At the r2SCAN+U level, Sr2MnTiO6 [P4/mmm] shows a distance to the convex hull of 21 meV per atom and a ρ_calc of 5.42 g/cm3.